a-SiO2 terminated by OH at an areal density of 4.1 nm⁻², band of the torsion of OH bonded to Si (one mode per cell) at the reacting site before the step O-H* + O-Ru(EtCp)* → (O)2Ru* + EtCpH (earlier: Ru(EtCp)(dmpd) binds at O-H and loses dmpd as Hdmpd; dmpd = 2,4-dimethylpentadienyl), simulation cell of 1.5 nm² by PBEsol (remark: not checked against measurements; one small patch, and a learned potential made the glass; rough, from few k-points) → I_IR per cell (in-plane, x + y) 120 km/mol